Calculated properties

| formula | symmetry | system | theory | remark | ΔE_sub [eV] |
|---|---|---|---|---|---|
| Cd2Hg2SeTe3 | Pmm2 | Cu substituting for Hg, 1 in 8 | hybrid DFT (HSE06) | doubtful: it includes the strain energy of another functional's geometry | 0.68 |
| orthorhombic CsAlCl4 (cesium aluminum chloride) | Pnma | S_Cl center (site 1 of 3), on 1 of 32 sublattice sites | MS1 | doubtful: it includes the strain energy of another functional's geometry | 2.72 |
| cubic magnesium scandium sulfide MgSc3S | Pm-3m | Fe_Mg center, on 1 of 8 sublattice sites | SOGGA | doubtful: it includes the strain energy of another functional's geometry | 1.76 |
| trigonal AgAlS2 (silver aluminum disulfide) | P3m1 | Pt_Al center, on 1 of 9 sublattice sites | DFT (r2SCAN) | - | 2.84 |
| orthorhombic Ga3In3As5Sb | Pmm2 | Bi_Sb center, on 1 of 4 sublattice sites | r2SCAN+SOC | doubtful: it includes the strain energy of another functional's geometry | 0.57 |
| kesterite CZGS | I-4 | Hf_Cu center (site 1 of 2), on 1 of 10 sublattice sites | DFT (r2SCAN) | - | 0.51 |
| tetragonal HfCoIn5 intermetallic | P4/mmm | Al_In center (12-fold site), on 1 of 20 sublattice sites | hybrid DFT (HSE06) | - | -0.18 |
| NbAu2 | P6/mmm | Ge substituting for Nb, 1 in 9 | r2SCAN+D3(BJ)-ATM | doubtful: it includes the strain energy of another functional's geometry | 1.61 |
| cubic Ti3Ni intermetallic | Pm-3n | Zn_Ni center, on 1 of 8 sublattice sites | BEEF-vdW | - | 0.29 |
| Nb6SnSe8 | P-3 | S substituting for Se (6-fold site), 1 in 16 | DFT-PBEsol | - | -0.65 |
| monoclinic zirconium tantalum iridium silicide ZrTaIr2Si2 | P2_1/m | Nb_Ta center, on 1 of 4 sublattice sites | PET-OMat-S (machine-learned potential) | - | -0.13 |
| monoclinic Ag2MgSiSSe3 | Cm | Br_Se center (site 1 of 2), on 1 of 12 sublattice sites | hybrid DFT (HSE06) | - | 0.88 |
| monoclinic zinc tantalum oxide Zn3Ta2O8 | C2/c | Br_O center (site 3 of 4), on 1 of 16 sublattice sites | DFT (r2SCAN) | - | 5.28 |
| tetragonal copper tin sulfide CuSn2S4 | I4_1/amd | Zn_Cu center, on 1 of 4 sublattice sites | DFT (r2SCAN) | doubtful: it includes the strain energy of another functional's geometry | -0.24 |
| La2Cu2P3 | P-1 | S substituting for P (8-fold site), 1 in 12 | DFT-PBEsol | - | -0.56 |
| tetragonal platinum nickel silicide PtNi3Si2 | P4mm | Ge_Si center (next to 5 Ni and 4 Pt), on 1 of 8 sublattice sites | hybrid DFT (HSE06) | - | 0.78 |